First-principles data

skutterudite rhodium triantimonide by revPBE => lattice constant a 9.421 Å; vs experimental value: a = 9.232 Å (CoAs3 type)
hafnium nickel stannide half-Heusler by PBE0 => bulk modulus 140 GPa